{"formula": "orthorhombic tungsten monophosphide", "xc": "DFT-r2SCAN", "enthalpy of formation [eV per atom]": -0.39}